Calculated properties

formula  case  functional  remark  mean tilt angle θ of the tails relative to the surface normal [deg]
pristine (111) facet of Ir  ordered monolayer of the alcohol C10H5F17O (R-OH → RO* + ½ H2, R = 1H,1H,2H,2H-perfluorodecyl), areal density 3.14 nm⁻², 2-molecule supercell  rev-vdW-DF2  this kind of calculation missed its lab check; such tilts were far too large  39.5
OH/NH-terminated β-Si3N4(0001) (6.0 and 6.0 nm⁻², respectively)  ordered monolayer of the silanetriol C12H25F3O3Si (O-H* + R-Si(OH)3 → O-Si(OH)2R* + H2O, R = 12,12,12-trifluorododecyl), areal density 4 nm⁻², 2-molecule supercell  rev-vdW-DF2  this kind of calculation missed its lab check; such tilts were far too large; the silanes aren't cross-linked  1.5
pristine (0001) facet of Ti  ordered monolayer of the thiol C12H26S (R-SH → RS* + ½ H2, R = dodecyl), areal density 3.85 nm⁻², 2-molecule supercell  rev-vdW-DF2  this kind of calculation missed its lab check; r2SCAN+rVV10's magnetism here may be an artefact; such tilts were far too large; without spin, though the layer may be magnetic  50.5
pristine (111) facet of Ag  ordered monolayer of the carboxylic acid C12H24O3 (R-COOH → RCOO* + ½ H2, R = 11-hydroxyundecyl), areal density 3.97 nm⁻², 2-molecule supercell  rev-vdW-DF2  this kind of calculation missed its lab check; such tilts were far too large  50
clean α-Al2O3(1-102) surface  ordered monolayer of the amine C6H7N (R-NH2 → RNH2*, R = phenyl), areal density 4.11 nm⁻², 2-molecule supercell  rev-vdW-DF2  this kind of calculation missed its lab check; such tilts were far too large  37
hydroxylated monoclinic ZrO2(-111) with 4.5 bridging OH per nm²  ordered monolayer of the silanetriol C18H40O3Si (O-H* + R-Si(OH)3 → O-Si(OH)2R* + H2O, R = octadecyl), areal density 4.51 nm⁻², 2-molecule supercell  rev-vdW-DF2  this kind of calculation missed its lab check; such tilts were far too large; the silanes aren't cross-linked; includes a rearrangement of the surface  40
uncoated hexagonal La2O3 (0001)  ordered monolayer of the sulfonic acid C10H5F17O3S (R-SO3H → RSO3* + H*, R = 1H,1H,2H,2H-perfluorodecyl, H* on a surface anion), areal density 3.74 nm⁻², 2-molecule supercell  rev-vdW-DF2  this kind of calculation missed its lab check; such tilts were far too large; includes a rearrangement of the surface  23.5
bare CoSi2(111), ending in a Si-Co-Si trilayer  ordered monolayer of the phosphonic acid C18H39O3P (R-PO(OH)2 → RPO3H* + ½ H2, R = octadecyl), areal density 3.28 nm⁻², 2-molecule supercell  rev-vdW-DF2  this kind of calculation missed its lab check; such tilts were far too large  54.5
bare Rh(111)  ordered monolayer of the phosphonic acid C11H25O3P (R-PO(OH)2 → RPO3H* + ½ H2, R = undecyl), 4.6 molecules per nm², 2 per cell  rev-vdW-DF2  this kind of calculation missed its lab check; such tilts were far too large  35.5